First-principles data

Task: estimate the DD-r2SCANH with spin-orbit coupling result for Y2Ge3Te6 [C2/m].
Answer: excess of the least direct gap over the band gap by DD-r2SCANH 0.00 eV

Task: estimate the r2SCAN+rVV10 result for orthorhombic TaVO2F6 [Amm2].
Answer: formation energy -3.2 eV per atom